| formula | space group | theory | remark | lowest zone-center optical phonon frequency (negative if imaginary) [cm-1] |
|---|---|---|---|---|
| C1 Sn7 | Pm, monoclinic | SevenNet-l3i5 (machine-learned potential) | - | 29.65 |
| NiAs-type CrSe | P63/mmc | DFT-PBEsol | not the ground state | 158.0 |